[r2SCAN] a-InGaZnO4, In atom (bonded to 6 O at 2.04 to 2.61 Å), defect-free, quenched sample 5 (remark: such values missed their lab check, which had only other elements; a learned potential made the glass; the sign means little, as η is near 1): ¹¹⁵In nuclear quadrupole coupling constant (C_Q) = -268 MHz, η (EFG) = 0.96
[r2SCAN] zinc-blende SiGe (space group F-43m), Fe on Si's site, an ordered alloy, net spin 4 μB at charge 0 and 5 μB at charge -1 (remark: the spin is unsure; depends on the cell's size; such values missed their lab check): emission FWHM at 0 K for electron capture in charge state 0 = 0.06 eV
[r2SCAN] amorphous In-Ga-Zn oxide (In:Ga:Zn = 2:2:1), Ga atom (bonded to 4 O at 1.80 to 1.85 Å), defect-free, quenched sample 2 (remark: such values missed their lab check; a learned potential made the glass): nuclear quadrupole coupling constant C_Q of ⁷¹Ga = -15.1 MHz, η (EFG) = 0.89
[r²SCAN+rVV10] clean (101) surface of anatase TiO2, etch step NF3(g) → F (on 1 Ti) + F (on 2 Ti) + NF (on 1 O), which frees NOF (NF3 breaking its N-F bond), 1.16 nm² cell (remark: not checked against measurements): Ea from the adsorbed state = 0.62 eV, transition-state energy vs. reactants at infinite separation = 0.18 eV, activation energy of the reverse reaction = 4.07 eV, largest cumulative energy rise between any state and a later one on the reaction pathway = 0.62 eV